Relaxed structures from a DFT study of H on Se's site in MgZn7Se8 (F-43m)

They can include metastable forms and reference structures, such as a clean host or a free molecule. Learned potentials proposed many of the starting structures, and made any amorphous part.

A periodic cell (HMg8Se63Zn56, charge -1), relaxed in r2SCAN:
128
Lattice="-11.4043 0 11.4043 0 11.4043 11.4043 -11.4043 11.4043 0" pbc="T T T"
Zn -5.684 2.851 2.846
Zn -8.555 5.727 2.848
Zn -11.423 8.588 2.866
Zn -14.23 11.383 2.867
Zn -9.208 11.906 2.903
Zn -10.982 13.681 2.879
Se -4.247 4.284 4.254
Se -7.118 7.159 4.255
Se -10.018 9.968 4.331
Se -12.851 12.787 4.335
Zn -8.545 2.859 5.697
Zn -2.829 2.871 5.694
Zn -5.671 5.737 5.666
Zn -8.537 8.582 5.692
Zn -11.457 11.352 5.766
Se -7.099 4.303 7.091
Se -9.952 7.186 7.133
Se -4.252 7.157 7.119
Se -9.982 12.831 7.133
Se -15.62 12.852 7.137
Se -12.874 9.932 7.191
Se -7.145 9.963 7.17
Se -12.853 15.668 7.174
Zn -5.639 2.888 8.497
Zn -8.518 5.767 8.498
Zn -11.415 2.86 8.554
Zn -14.255 5.687 8.566
Zn -2.827 5.749 8.565
Zn -11.403 8.526 8.585
Zn -5.668 8.585 8.559
Zn -19.942 11.389 8.557
Zn -14.28 11.402 8.59
Zn -8.557 11.416 8.557
Zn -5.673 14.249 8.577
Zn -11.399 14.258 8.558
Zn -8.559 17.134 8.579
Se -9.984 4.372 9.867
Se -7.131 7.177 9.945
Se -18.432 12.82 9.872
Se -15.63 15.676 9.946
Se -12.832 7.095 10.007
Se -9.942 9.941 9.955
Se -15.703 9.964 10.006
Se -4.235 10.004 9.991
Se -7.122 12.83 9.994
Se -12.866 12.866 9.958
Se -9.981 15.689 9.995
Se -12.806 18.578 9.995
Zn -8.632 2.772 11.139
Zn -14.173 2.862 11.437
Zn -11.419 5.638 11.439
Mg -17.087 5.71 11.416
Zn -14.267 8.532 11.416
Zn -8.548 8.547 11.407
Zn -19.932 8.624 11.434
Zn -17.165 11.379 11.438
Mg -11.403 11.403 11.41
Zn -5.68 11.416 11.418
Zn -14.263 14.262 11.411
Zn -8.548 14.266 11.413
Mg -17.14 17.071 11.426
Zn -11.397 17.135 11.422
Zn -14.181 20.041 11.441
H -21.156 13.091 11.549
Mg -22.454 11.754 11.665
Se -9.973 7.113 12.825
Se -7.119 9.975 12.833
Se -15.697 12.836 12.828
Se -4.251 12.828 12.843
Se -18.687 15.531 12.76
Se -12.833 15.692 12.836
Se -15.636 18.577 12.832
Se -9.978 18.559 12.844
Se -12.738 21.476 12.832
Se -12.653 4.102 12.91
Se -15.639 7.152 12.898
Se -12.865 9.944 12.862
Se -18.688 10.135 12.899
Se -9.943 12.865 12.868
Se -7.154 15.656 12.87
Zn -14.153 5.629 14.207
Zn -11.393 8.552 14.246
Zn -17.177 8.651 14.191
Zn -14.262 11.418 14.248
Zn -17.193 14.236 14.228
Zn -19.98 17.03 14.226
Zn -17.109 19.932 14.249
Zn -8.544 11.408 14.255
Zn -11.404 14.267 14.256
Zn -14.282 17.109 14.254
Se -12.843 7.152 15.638
Se -15.657 9.961 15.636
Se -18.646 12.851 15.623
Se -7.148 12.863 15.646
Se -21.362 15.579 15.627
Se -15.723 15.658 15.65
Se -9.941 15.657 15.645
Se -12.879 18.559 15.642
Se -15.652 21.325 15.643
Se -9.969 9.977 15.675
Se -12.83 12.838 15.676
Se -18.551 18.488 15.651
Zn -14.234 8.577 17.081
Mg -17.13 11.432 17.081
Zn -11.387 11.423 17.102
Zn -19.923 14.292 17.123
Zn -14.284 14.254 17.094
Mg -22.783 17.087 17.091
Zn -17.115 17.097 17.104
Mg -11.411 17.108 17.102
Zn -19.96 19.932 17.093
Zn -14.27 19.939 17.115
Mg -17.1 22.797 17.104
Se -12.811 9.996 18.533
Se -9.962 12.838 18.53
Se -12.881 15.642 18.547
Se -15.691 18.509 18.544
Se -18.564 21.325 18.55
Se -15.637 12.85 18.578
Se -18.516 15.694 18.581
Se -21.358 18.578 18.581
Zn -14.189 11.441 19.997
Zn -17.113 19.949 19.968
Zn -22.772 20.03 20
Se -12.764 12.846 21.423
Se -15.618 15.63 21.388
Se -18.569 18.581 21.385
Se -21.356 21.441 21.427

A periodic cell (HMg8Se63Zn56, atomic moments summing to 0.5 μB), relaxed in r2SCAN:
128
Lattice="-11.4043 0 11.4043 0 11.4043 11.4043 -11.4043 11.4043 0" pbc="T T T"
Mg -5.716 5.714 0.003
Zn -11.457 13.965 2.688
Zn -5.696 2.848 2.853
Zn -8.553 5.703 2.853
Zn -2.829 5.692 2.863
Zn -5.674 8.536 2.862
Zn -8.28 11.109 3.153
Se -4.277 4.281 4.284
Se -7.126 7.134 4.281
Se -10.017 9.955 4.31
Se -12.896 12.789 4.343
Zn -8.553 2.849 5.708
Zn -2.868 2.871 5.732
Zn -5.692 5.712 5.71
Zn -8.544 8.532 5.737
Zn -8.621 14.275 5.69
Zn -11.445 11.42 5.753
Se -7.122 4.283 7.125
Se -4.261 7.134 7.141
Se -12.851 9.944 7.142
Se -9.983 12.822 7.147
Se -9.948 7.147 7.173
Se -7.145 9.943 7.17
Se -15.651 12.848 7.164
Se -12.853 15.662 7.173
Zn -5.672 2.875 8.532
Zn -5.717 14.257 8.546
Zn -11.424 2.869 8.557
Zn -8.539 5.702 8.567
Zn -11.41 8.54 8.565
Zn -5.68 8.553 8.579
Zn -14.263 11.395 8.559
Zn -8.547 11.394 8.567
Zn -11.412 14.26 8.566
Zn -14.226 17.138 8.574
Se -9.947 9.932 9.948
Se -18.474 12.815 9.919
Se -12.866 12.852 9.949
Se -9.978 4.278 9.966
Se -12.843 7.108 9.975
Se -7.146 7.155 9.962
Se -15.688 9.952 9.974
Se -4.253 9.989 9.999
Se -7.129 12.827 9.985
Se -15.633 15.664 9.95
Se -9.978 15.682 9.984
Se -12.806 18.568 10.003
Zn -8.633 2.702 11.313
Zn -14.254 2.877 11.39
Zn -11.415 5.686 11.406
Zn -14.256 8.542 11.405
Zn -8.555 8.542 11.411
Zn -17.077 11.428 11.378
Mg -11.403 11.395 11.408
Zn -5.694 11.412 11.419
Zn -14.247 14.262 11.397
Zn -8.555 14.258 11.41
Mg -17.13 17.07 11.432
Zn -11.405 17.109 11.408
Zn -14.198 20.021 11.441
Zn -8.616 19.979 11.379
Mg -22.552 11.864 11.731
H -20.978 12.967 12.015
Se -12.83 4.262 12.833
Se -9.983 7.108 12.831
Se -18.519 9.97 12.81
Se -7.133 9.973 12.83
Se -15.665 12.82 12.829
Se -4.264 12.832 12.837
Se -18.651 15.546 12.802
Se -12.831 15.68 12.834
Se -9.983 18.535 12.836
Se -15.638 18.571 12.845
Se -12.759 21.473 12.83
Se -15.64 7.147 12.87
Se -12.865 9.933 12.864
Se -9.948 12.86 12.864
Se -7.161 15.649 12.868
Zn -5.726 8.522 14.241
Zn -17.114 14.263 14.196
Zn -20.004 17.022 14.239
Zn -14.269 17.109 14.249
Zn -11.447 19.963 14.211
Zn -11.4 8.543 14.257
Zn -14.243 11.393 14.266
Zn -8.553 11.405 14.259
Zn -11.402 14.257 14.256
Zn -14.259 22.776 14.266
Se -21.429 15.514 15.544
Se -18.575 18.48 15.649
Se -12.871 18.568 15.636
Se -15.677 21.318 15.639
Se -12.844 7.15 15.666
Se -15.641 9.941 15.665
Se -9.982 9.974 15.68
Se -12.827 12.829 15.683
Se -18.554 12.878 15.664
Se -7.16 12.862 15.652
Se -9.944 15.649 15.65
Se -15.703 15.665 15.66
Zn -14.227 8.55 17.127
Zn -8.572 8.524 17.093
Mg -17.067 11.417 17.147
Zn -11.395 11.412 17.117
Zn -14.267 14.253 17.098
Mg -22.768 17.058 17.076
Zn -17.134 17.089 17.087
Mg -11.407 17.111 17.099
Zn -14.28 19.942 17.098
Mg -17.118 22.794 17.11
Se -9.977 12.835 18.546
Se -18.565 15.669 18.52
Se -12.877 15.653 18.549
Se -15.709 18.512 18.52
Se -12.811 9.989 18.558
Se -15.612 12.867 18.608
Se -21.379 18.578 18.585
Se -18.592 21.328 18.558
Zn -14.275 17.1 19.948
Zn -17.13 19.945 19.947
Zn -14.194 11.419 20.02
Zn -19.97 17.12 19.954
Zn -22.77 20.04 20.034
Zn -19.966 22.788 19.976
Se -15.675 15.654 21.344
Se -12.794 12.874 21.424
Se -18.594 18.579 21.363
Se -21.404 21.497 21.484

A periodic cell (HMg4Se31Zn28, charge -1), relaxed in r2SCAN with forces of up to 0.19 eV/Å left:
64
Lattice="0 11.4043 0 -11.4043 0 0 0 0 11.4043" pbc="T T T"
Zn -11.355 5.615 0.015
Zn -2.75 8.562 0.017
Zn -8.511 2.438 0.216
Mg -11.139 0.312 0.33
Se -4.273 1.404 1.404
Se -7.138 4.216 1.417
Se -1.47 4.266 1.421
Se -9.97 7.114 1.405
Se -4.221 7.181 1.435
Se -7.106 9.968 1.375
Se -1.366 10.005 1.432
H -11.11 1.448 1.858
Zn -8.403 0.696 1.961
Zn -0.194 2.656 2.786
Zn -8.577 5.629 2.805
Zn -5.735 8.532 2.841
Zn -2.843 11.368 2.83
Zn -5.674 2.88 2.856
Zn -2.851 5.73 2.853
Zn -11.357 8.601 2.881
Se -7.203 1.434 4.102
Se -10.023 4.105 4.103
Se -9.908 10.073 4.149
Se -7.175 7.093 4.247
Se -1.42 7.157 4.233
Se -4.241 9.902 4.227
Se -4.25 4.288 4.288
Se -1.518 1.36 4.373
Zn -8.582 2.794 5.606
Zn -8.641 8.587 5.625
Mg -5.747 11.396 5.622
Zn -2.874 2.834 5.75
Mg -11.361 5.644 5.654
Zn -5.736 5.693 5.678
Zn -2.827 8.524 5.701
Zn -11.354 11.311 5.653
Se -9.966 1.393 7.101
Se -7.151 4.226 7.072
Se -4.263 7.089 7.108
Se -7.167 9.906 7.115
Se -1.391 9.943 7.131
Se -4.231 1.389 7.154
Se -1.416 4.214 7.169
Se -9.934 7.123 7.174
Zn -5.678 2.825 8.494
Zn -2.813 5.684 8.549
Zn -5.701 8.523 8.518
Zn -8.528 11.372 8.54
Zn -11.358 2.815 8.581
Zn -8.567 5.597 8.589
Zn -11.364 8.564 8.599
Zn -2.778 11.374 8.584
Se -7.029 1.372 9.888
Se -4.231 4.223 9.907
Se -7.169 7.136 9.915
Se -4.213 9.913 9.947
Se -1.364 1.416 10.016
Se -1.367 7.083 9.99
Se -9.972 10.047 10.029
Se -9.895 4.105 10.1
Zn -5.656 11.336 11.346
Zn -2.849 2.816 11.374
Mg -5.684 5.694 11.384
Zn -8.552 8.562 11.374

A periodic cell (HMg4Se31Zn28, atomic moments summing to 0.5 μB), relaxed in r2SCAN:
64
Lattice="0 11.4043 0 -11.4043 0 0 0 0 11.4043" pbc="T T T"
Zn -0.022 5.736 0.006
Mg -11.075 0.253 0.429
Se -4.256 1.428 1.389
Se -7.147 4.262 1.438
Se -1.49 4.331 1.375
Se -9.978 7.161 1.384
Se -4.203 7.19 1.413
Se -7.061 9.909 1.354
Se -1.39 10.018 1.42
H -10.791 1.823 1.558
Zn -8.715 11.36 2.526
Zn -0.107 2.772 2.681
Zn -5.712 2.795 2.83
Zn -8.615 5.708 2.821
Zn -2.884 5.718 2.843
Zn -5.684 8.522 2.833
Zn -0.027 8.568 2.84
Zn -2.852 11.376 2.829
Se -7.266 1.393 4.082
Se -10.006 4.161 4.114
Se -4.304 4.267 4.241
Se -7.149 7.113 4.236
Se -1.467 7.157 4.231
Se -4.257 9.943 4.228
Se -9.98 9.985 4.229
Se -1.448 1.425 4.251
Mg -5.753 0.037 5.627
Zn -8.575 2.812 5.591
Mg -11.39 5.666 5.644
Zn -2.864 2.856 5.675
Zn -5.728 5.696 5.672
Zn -8.568 8.57 5.667
Zn -2.849 8.57 5.686
Zn -0.008 11.391 5.66
Se -9.98 1.426 7.081
Se -4.22 1.428 7.133
Se -7.158 4.244 7.058
Se -1.452 4.234 7.141
Se -4.28 7.126 7.087
Se -9.973 7.182 7.13
Se -7.164 9.959 7.129
Se -1.413 9.992 7.115
Zn -5.675 2.849 8.469
Zn -0.033 2.791 8.531
Zn -8.56 5.723 8.47
Zn -2.85 5.713 8.52
Zn -5.69 8.564 8.515
Zn -8.608 11.371 8.518
Zn -2.774 0.027 8.59
Zn -11.378 8.619 8.582
Se -7.092 1.387 9.916
Se -4.242 4.231 9.898
Se -10.005 4.296 9.93
Se -7.155 7.145 9.884
Se -1.41 7.146 9.94
Se -4.243 9.985 9.935
Se -9.983 10.05 10.031
Se -1.324 1.395 10.053
Zn -8.233 3.145 11.053
Zn -2.824 2.832 11.343
Zn -8.54 8.567 11.33
Mg -5.665 5.732 11.368
Zn -2.791 8.604 11.376
Zn -5.659 11.372 11.403

A periodic cell (HMg4Se31Zn28, charge +1), relaxed in HSE06 with forces of up to 0.17 eV/Å left:
64
Lattice="0 11.4043 0 -11.4043 0 0 0 0 11.4043" pbc="T T T"
Mg -5.656 5.725 0.001
Zn -11.394 5.75 0.005
Zn -5.689 11.371 0.012
Mg -11.15 0.046 0.244
Se -4.284 1.418 1.411
Se -1.462 4.304 1.381
Se -9.994 7.175 1.406
Se -4.238 7.206 1.446
Se -7.152 9.975 1.406
Se -1.417 9.989 1.442
H -9.866 0.74 1.515
Se -7.162 4.262 1.455
Zn -8.767 11.399 2.629
Zn -5.729 2.8 2.848
Zn -8.596 5.754 2.808
Zn -2.885 11.371 2.82
Zn -2.907 5.727 2.853
Zn -0.05 8.549 2.877
Zn -5.725 8.569 2.855
Zn -0.354 3.156 3.158
Se -7.299 1.403 4.1
Se -9.944 4.259 4.234
Se -9.992 9.979 4.244
Se -1.467 1.384 4.294
Se -4.306 4.25 4.256
Se -7.143 7.117 4.255
Se -1.476 7.13 4.259
Se -4.266 9.958 4.253
Mg -5.764 0.045 5.63
Zn -8.561 2.796 5.673
Zn -2.897 2.846 5.728
Mg -11.398 5.724 5.737
Zn -5.717 5.693 5.687
Zn -8.545 8.575 5.675
Zn -2.868 8.555 5.708
Zn -11.389 11.37 5.711
Se -9.992 1.42 7.119
Se -7.144 4.245 7.09
Se -4.283 7.118 7.117
Se -7.144 9.964 7.133
Se -1.433 9.983 7.132
Se -4.24 1.406 7.16
Se -1.457 4.229 7.155
Se -9.951 7.207 7.153
Zn -5.676 2.842 8.506
Zn -8.548 5.729 8.487
Zn -2.86 5.695 8.544
Zn -5.696 8.559 8.534
Zn -8.584 11.372 8.516
Zn -2.789 0.011 8.611
Zn -0.038 2.8 8.552
Zn -0.012 8.582 8.578
Se -7.109 1.388 9.935
Se -4.242 4.222 9.943
Se -10.013 4.306 9.93
Se -7.139 7.128 9.921
Se -1.43 7.13 9.968
Se -9.953 9.98 9.98
Se -4.264 9.986 9.965
Se -1.319 1.389 10.082
Zn -8.239 3.166 11.045
Zn -2.851 2.795 11.37
Zn -8.526 8.539 11.354
Zn -2.819 8.587 11.39

A periodic cell (HMg4Se31Zn28, net moment 1 μB), relaxed in HSE06:
64
Lattice="0 11.4043 0 -11.4043 0 0 0 0 11.4043" pbc="T T T"
Mg -5.737 5.65 0.013
Zn -2.787 8.57 0.021
Mg -11.142 0.406 0.313
H -9.637 1.599 0.672
Se -4.245 1.387 1.421
Se -7.231 4.12 1.392
Se -1.41 4.216 1.423
Se -9.975 7.079 1.424
Se -4.222 7.126 1.432
Se -7.115 9.937 1.396
Se -1.345 10.031 1.402
Zn -0.042 2.553 2.722
Zn -5.696 2.819 2.79
Zn -8.578 5.589 2.829
Zn -2.835 5.654 2.839
Zn -5.692 8.472 2.845
Zn -0.03 8.517 2.796
Zn -2.83 11.328 2.852
Zn -8.307 11.089 3.13
Se -10.004 4.086 4.143
Se -7.159 7.059 4.245
Se -1.446 7.128 4.234
Se -4.257 9.891 4.242
Se -7.145 1.44 4.25
Se -1.482 1.354 4.331
Se -4.29 4.237 4.252
Se -10.02 9.914 4.307
Mg -11.367 5.634 5.647
Zn -8.608 2.82 5.702
Zn -2.876 2.828 5.719
Zn -5.71 5.664 5.685
Zn -8.559 8.467 5.727
Zn -2.844 8.511 5.711
Mg -5.666 11.376 5.732
Zn -0.023 11.391 5.747
Se -9.975 1.387 7.149
Se -7.143 4.242 7.102
Se -1.455 4.236 7.138
Se -4.282 7.091 7.12
Se -7.163 9.902 7.146
Se -4.215 1.418 7.201
Se -9.98 7.129 7.184
Se -1.419 9.934 7.155
Zn -5.696 2.835 8.536
Zn -0.022 2.834 8.55
Zn -8.551 5.671 8.549
Zn -2.839 5.686 8.555
Zn -5.695 8.519 8.556
Zn -11.381 8.582 8.635
Zn -8.556 11.334 8.578
Zn -2.794 11.376 8.615
Se -7.084 1.376 9.926
Se -4.252 4.234 9.94
Se -1.381 1.427 10.015
Se -9.977 4.249 9.956
Se -7.169 7.141 9.953
Se -1.41 7.106 9.991
Se -4.258 9.942 9.987
Se -10.003 10.049 10.077
Zn -8.636 2.681 11.319
Zn -2.845 2.834 11.381
Zn -0.001 5.649 11.401
Zn -8.61 8.526 11.38
Zn -5.67 11.402 11.388

A periodic cell (HMg4Se31Zn28, charge -1), relaxed in HSE06:
64
Lattice="0 11.4043 0 -11.4043 0 0 0 0 11.4043" pbc="T T T"
Zn -2.802 2.842 0.047
Mg -5.733 5.67 0.036
Zn -8.549 8.607 0.047
Zn -2.811 8.589 0.049
Zn -0.019 5.633 0.062
Zn -5.771 11.369 0.061
H -9.685 1.656 0.211
Mg -11.052 0.351 0.28
Se -4.286 1.411 1.433
Se -7.274 4.134 1.373
Se -9.991 7.124 1.432
Se -1.347 10.062 1.407
Se -1.276 4.093 1.518
Se -4.242 7.155 1.471
Se -7.307 10.127 1.516
Zn -5.783 2.805 2.824
Zn -8.603 5.627 2.825
Zn -2.796 5.607 2.805
Zn -5.8 8.612 2.791
Zn -9.227 0.455 2.894
Zn -11.044 2.274 2.871
Zn -0.027 8.574 2.851
Zn -2.837 11.377 2.853
Se -7.264 1.427 4.209
Se -9.982 4.16 4.221
Se -4.31 4.248 4.228
Se -7.155 7.1 4.225
Se -1.478 7.138 4.225
Se -4.274 9.926 4.225
Se -1.468 1.381 4.338
Se -10.024 9.95 4.328
Mg -5.74 0.009 5.662
Zn -8.54 2.868 5.724
Zn -2.881 2.851 5.693
Mg -11.4 5.679 5.673
Zn -5.706 5.704 5.661
Zn -8.556 8.531 5.686
Zn -2.874 8.536 5.696
Zn -0.056 11.348 5.762
Se -9.989 1.416 7.134
Se -7.104 4.3 7.136
Se -1.48 4.252 7.148
Se -4.288 7.115 7.131
Se -7.153 9.925 7.146
Se -4.226 1.42 7.157
Se -9.978 7.183 7.16
Se -1.466 9.936 7.195
Zn -5.637 2.864 8.529
Zn -8.541 5.761 8.533
Zn -2.826 0.003 8.642
Zn -0.027 2.843 8.555
Zn -2.845 5.712 8.579
Zn -11.396 8.578 8.644
Zn -5.694 8.558 8.576
Zn -8.56 11.377 8.557
Se -7.039 1.397 9.883
Se -10.001 4.35 9.89
Se -1.373 1.427 10.039
Se -4.219 4.243 9.986
Se -1.419 7.113 10.033
Se -7.158 7.181 9.984
Se -9.975 10.029 10.039
Se -4.284 9.978 10.029
Zn -8.614 2.774 11.155

A periodic cell (HMg4Se31Zn28, charge +1), relaxed in DD-RSH-CAM:
64
Lattice="0 11.4043 0 -11.4043 0 0 0 0 11.4043" pbc="T T T"
Mg -5.654 5.724 0
Zn -11.395 5.751 0.004
Zn -5.691 11.374 0.014
Mg -11.157 0.05 0.235
Se -4.286 1.422 1.415
Se -1.456 4.3 1.38
Se -9.991 7.171 1.409
Se -4.247 7.206 1.443
Se -7.162 9.982 1.402
Se -1.411 9.991 1.443
H -9.873 0.786 1.516
Se -7.154 4.271 1.455
Zn -8.77 0.008 2.626
Zn -5.731 2.804 2.85
Zn -2.908 5.724 2.848
Zn -8.589 5.755 2.813
Zn -2.885 11.371 2.819
Zn -0.05 8.542 2.877
Zn -5.731 8.575 2.855
Zn -0.326 3.136 3.138
Se -7.296 1.398 4.105
Se -9.942 4.266 4.24
Se -9.995 9.987 4.235
Se -1.461 1.381 4.288
Se -4.302 4.246 4.256
Se -7.139 7.118 4.26
Se -1.475 7.122 4.265
Se -4.27 9.96 4.255
Mg -5.764 0.041 5.628
Zn -8.557 2.8 5.673
Zn -2.894 2.841 5.726
Mg -11.396 5.723 5.737
Zn -5.714 5.689 5.688
Zn -8.545 8.581 5.668
Zn -2.869 8.554 5.709
Zn -11.39 11.373 5.709
Se -9.989 1.422 7.115
Se -7.143 4.243 7.095
Se -1.451 4.231 7.149
Se -4.286 7.113 7.116
Se -9.952 7.205 7.147
Se -7.142 9.967 7.127
Se -1.431 9.982 7.13
Se -4.248 1.4 7.154
Zn -5.681 2.836 8.51
Zn -8.552 5.724 8.489
Zn -2.86 5.694 8.543
Zn -5.695 8.559 8.533
Zn -8.583 11.373 8.515
Zn -2.79 0.008 8.611
Zn -0.034 2.802 8.551
Zn -0.01 8.582 8.579
Se -7.116 1.382 9.943
Se -4.248 4.224 9.946
Se -10.016 4.303 9.938
Se -7.133 7.12 9.923
Se -1.432 7.126 9.966
Se -9.952 9.982 9.985
Se -4.268 9.984 9.969
Se -1.32 1.389 10.08
Zn -8.256 3.149 11.069
Zn -2.852 2.798 11.372
Zn -8.525 8.533 11.353
Zn -2.817 8.588 11.39

A periodic cell (HMg4Se31Zn28, net moment 1 μB), relaxed in DD-RSH-CAM with forces of up to 0.11 eV/Å left:
64
Lattice="0 11.4043 0 -11.4043 0 0 0 0 11.4043" pbc="T T T"
Zn -0.002 5.647 0.002
Mg -5.738 5.65 0.013
Zn -2.786 8.57 0.023
Mg -11.139 0.393 0.31
H -9.645 1.576 0.685
Se -4.244 1.387 1.423
Se -7.226 4.125 1.386
Se -1.397 4.203 1.433
Se -9.974 7.079 1.425
Se -4.228 7.116 1.426
Se -7.123 9.945 1.397
Se -1.339 10.037 1.396
Zn -0.018 2.531 2.718
Zn -5.696 2.82 2.791
Zn -8.58 5.588 2.829
Zn -2.83 5.651 2.839
Zn -5.695 8.475 2.841
Zn -0.03 8.519 2.797
Zn -2.829 11.328 2.853
Zn -8.343 11.126 3.103
Se -10.014 4.09 4.147
Se -7.162 7.061 4.243
Se -1.44 7.122 4.241
Se -4.266 9.897 4.247
Se -7.138 1.438 4.258
Se -1.482 1.358 4.332
Se -4.291 4.239 4.252
Se -10.024 9.917 4.306
Mg -11.368 5.634 5.645
Zn -8.607 2.821 5.7
Zn -2.877 2.832 5.719
Zn -5.711 5.667 5.683
Zn -8.563 8.468 5.726
Zn -2.844 8.512 5.71
Mg -5.665 11.378 5.731
Zn -0.022 11.391 5.746
Se -7.144 4.243 7.101
Se -1.449 4.244 7.132
Se -4.284 7.091 7.12
Se -7.157 9.908 7.136
Se -9.974 1.386 7.15
Se -4.22 1.411 7.196
Se -9.988 7.121 7.178
Se -1.42 9.933 7.155
Zn -5.694 2.838 8.535
Zn -0.023 2.833 8.549
Zn -8.55 5.672 8.55
Zn -2.839 5.688 8.555
Zn -5.695 8.521 8.556
Zn -11.379 8.583 8.637
Zn -8.556 11.332 8.577
Zn -2.79 11.378 8.619
Se -7.082 1.374 9.925
Se -4.257 4.242 9.947
Se -1.37 1.42 10.027
Se -9.977 4.248 9.958
Se -7.163 7.136 9.96
Se -1.409 7.105 9.994
Se -4.258 9.941 9.988
Se -10.009 10.056 10.084
Zn -8.632 2.682 11.318
Zn -2.842 2.835 11.383
Zn -8.609 8.528 11.38
Zn -5.67 11.4 11.389

A periodic cell (HMg4Se31Zn28, charge -1), relaxed in DD-RSH-CAM:
64
Lattice="0 11.4043 0 -11.4043 0 0 0 0 11.4043" pbc="T T T"
Zn -2.799 2.842 0.05
Mg -5.734 5.669 0.039
Zn -0.018 5.63 0.069
Zn -8.55 8.612 0.051
Zn -2.809 8.591 0.055
Zn -5.775 11.369 0.069
H -9.7 1.641 0.186
Mg -11.056 0.346 0.267
Se -4.285 1.411 1.434
Se -7.27 4.138 1.369
Se -9.99 7.125 1.433
Se -1.337 10.072 1.4
Se -1.267 4.083 1.53
Se -4.252 7.149 1.469
Se -7.324 10.143 1.532
Zn -11.051 2.286 2.849
Zn -5.785 2.801 2.827
Zn -8.607 5.625 2.828
Zn -2.792 5.605 2.802
Zn -5.805 8.618 2.787
Zn -9.201 0.435 2.867
Zn -0.025 8.577 2.852
Zn -2.835 11.379 2.854
Se -7.256 1.413 4.216
Se -9.996 4.165 4.228
Se -4.311 4.248 4.224
Se -7.156 7.099 4.221
Se -1.473 7.132 4.23
Se -4.281 9.931 4.229
Se -1.466 1.388 4.337
Se -10.016 9.95 4.328
Mg -5.737 0.007 5.662
Zn -8.54 2.868 5.72
Zn -2.882 2.854 5.693
Mg -11.401 5.68 5.672
Zn -5.704 5.706 5.658
Zn -8.552 8.53 5.686
Zn -2.873 8.537 5.694
Zn -0.057 11.346 5.762
Se -9.989 1.416 7.133
Se -7.103 4.302 7.137
Se -1.475 4.261 7.142
Se -4.289 7.115 7.131
Se -7.144 9.931 7.14
Se -4.232 1.412 7.15
Se -9.986 7.176 7.153
Se -1.469 9.932 7.199
Zn -5.633 2.866 8.53
Zn -8.539 5.766 8.535
Zn -2.828 0.005 8.644
Zn -0.029 2.843 8.554
Zn -2.844 5.713 8.579
Zn -11.394 8.575 8.647
Zn -5.692 8.559 8.577
Zn -8.561 11.375 8.556
Se -7.036 1.394 9.882
Se -10.004 4.353 9.89
Se -1.369 1.421 10.045
Se -4.224 4.251 9.998
Se -1.419 7.111 10.04
Se -7.151 7.178 9.997
Se -9.982 10.034 10.045
Se -4.288 9.978 10.036
Zn -8.613 2.776 11.153

A periodic cell (HMg4Se31Zn28, net moment 1 μB), relaxed in DD-RSH-CAM with forces of up to 0.11 eV/Å left:
64
Lattice="0 11.4043 0 -11.4043 0 0 0 0 11.4043" pbc="T T T"
Mg -5.754 5.667 0.013
Zn -2.834 8.618 0.023
Zn -5.757 11.403 0.002
Mg -11.012 0.266 0.31
H -9.828 1.759 0.685
Se -4.325 1.43 1.425
Se -7.279 4.179 1.386
Se -1.459 4.281 1.397
Se -10.017 7.16 1.423
Se -4.289 7.176 1.426
Se -7.201 10.007 1.433
Se -1.367 10.066 1.396
Zn -8.874 11.387 2.718
Zn -5.816 2.825 2.829
Zn -8.585 5.708 2.792
Zn -2.929 5.709 2.841
Zn -5.754 8.574 2.839
Zn -2.886 11.374 2.797
Zn -0.076 8.575 2.853
Zn -0.279 3.062 3.103
Se -7.314 1.391 4.147
Se -4.343 4.242 4.243
Se -1.507 7.138 4.248
Se -4.282 9.964 4.241
Se -1.487 1.38 4.306
Se -9.967 4.266 4.258
Se -7.165 7.113 4.252
Se -10.046 9.922 4.332
Mg -5.77 0.037 5.645
Zn -8.583 2.797 5.7
Zn -2.936 2.842 5.725
Zn -5.737 5.694 5.683
Mg -0.026 5.739 5.731
Zn -8.573 8.528 5.719
Zn -2.893 8.56 5.71
Zn -0.013 11.382 5.746
Se -1.496 4.248 7.136
Se -7.162 4.26 7.101
Se -4.314 7.12 7.12
Se -7.16 9.956 7.131
Se -10.018 1.431 7.15
Se -4.284 1.416 7.178
Se -9.994 7.185 7.196
Se -1.471 9.985 7.155
Zn -8.566 5.71 8.535
Zn -8.571 11.381 8.549
Zn -2.821 0.025 8.637
Zn -0.072 2.848 8.577
Zn -5.732 2.854 8.55
Zn -2.883 5.709 8.556
Zn -5.716 8.565 8.555
Zn -0.026 8.615 8.619
Se -10.03 4.322 9.925
Se -7.163 7.147 9.947
Se -7.157 1.427 9.958
Se -4.268 4.241 9.96
Se -1.463 7.147 9.988
Se -9.984 10.034 10.027
Se -4.299 9.995 9.994
Se -1.349 1.396 10.084
Zn -8.723 2.772 11.318
Zn -2.876 2.796 11.38
Zn -0.004 5.734 11.389
Zn -8.569 8.562 11.383
